Simulation summary

Within r2SCAN meta-GGA, a Ga vacancy with added 3 H near the interface of amorphous SiO2 on amorphous InGaZnO4 (model 2) (2.4 Å into the amorphous InGaZnO4 from interface 1) (remark: one site in one model; a metastable level in HSE06; the glass itself may hold the carrier; includes a wider rearrangement of the stack; the same calculation in HSE06 missed its lab check) is found to have a transition level above valence band of amorphous InGaZnO4 (+2/+1) of 0.82 eV.